DFT results

Formula & Theory & Remark & E(step foot) − E(terrace) [eV] \\
\hline
a single Pt adatom at a B step (with a triangular microfacet) of Co(0001) & RPBE & the adatom is metastable, as it's lower once it enters or rearranges the surface & -0.749 \\
single Au adatom at an A step (with a square microfacet) of Ru(0001) & PBEsol & - & -0.874 \\